Calculated properties

When ordered W0.5Mo0.5STe (P-6m2) is calculated with rev-vdW-DF2, the ΔHf is -0.47 eV atom⁻¹.